Calculated properties

crystal; case; functional; remark; quadrupole coupling C_Q of ¹¹⁵In [MHz]
amorphous InGaZnO4 of low density (5.24 g/cm³); "In atom (bonded to 6 O; to 5 O without the defect; 2.73 Å from the defect) at interstitial H (charge -1; as a hydroxyl; nearest metals Zn at 2.6 Å, In at 2.7 Å, In at 2.7 Å, Ga at 3.0 Å and Ga at 3.3 Å)"; HSE06 on r²SCAN geometries; "such values missed their lab check, which had only other elements; a learned potential made the glass; metals trap two of the electrons, and in HSE06 such forms are almost never as stable as charge +1; includes a lasting rearrangement of the glass"; 109